DFT results

- hydroxylated bixbyite In2O3(111), with 3.4 bridging OH per nm², surface In atom (bonded to 5 O, and to O of the adsorbate; 1.4 Å below the adsorbate-free surface's top heavy atom; one of 2 alike) beside the adsorbed product of the step OH* + MeOH → OMe* + H2O, coverage 0.56 per nm²: r²SCAN on r²SCAN+rVV10 geometries (remark: the product may have lower forms) ground-state partial charge on In from Bader analysis 1.95 e, Q_Bader of In (final state, incl. core-hole charge) 2.36 e, full span of initial-state In 3d5/2 XPS shifts within the set of like atoms (highest − lowest) 0.11 eV